Simulation summary

## Rh (Fm-3m), in shear on (110) along [001], other stresses relaxed
RPBE results
shear force per unit deformed area at 1.4% shear strain: 2.45 GPa
shear force per unit deformed area at 3.5% shear strain: 6.09 GPa
shear force per unit deformed area at 7% shear strain: 11.9 GPa
shear force per unit deformed area at 10.5% shear strain: 17.1 GPa

## Au (Fm-3m), in shear on (110) along [001], other stresses relaxed
r²SCAN results
shear force per unit deformed area at 1.4% shear strain: 0.33 GPa
shear force per unit deformed area at 3.5% shear strain: 0.84 GPa
shear force per unit deformed area at 7% shear strain: 1.52 GPa

## NiSi (Pnma), MnP-type structure, axes b < a < c, in shear on (010) along [100], other stresses relaxed
RPBE results
remark: not well converged with the k-mesh, so an early peak may not be real
shear force per unit deformed area at 17.5% shear strain: 13.2 GPa
shear force per unit deformed area at 17.9% shear strain: 13.0 GPa
shear force per unit deformed area at 18.4% shear strain: 12.4 GPa
shear force per unit deformed area at 19.2% shear strain: 2.74 GPa
shear force per unit deformed area at 21% shear strain: 1.96 GPa

## cubic Al (Fm-3m, #225), [11-2] shear on (111) at fixed hydrostatic p = 8 GPa, other σij relaxed, σ and ε taken with respect to the unsheared state at p
r²SCAN results
shear force per unit deformed area at 1.4% shear strain: 0.78 GPa
shear force per unit deformed area at 3.5% shear strain: 1.88 GPa
shear force per unit deformed area at 7% shear strain: 3.45 GPa
shear force per unit deformed area at 10.5% shear strain: 4.43 GPa
shear force per unit deformed area at 14% shear strain: 4.97 GPa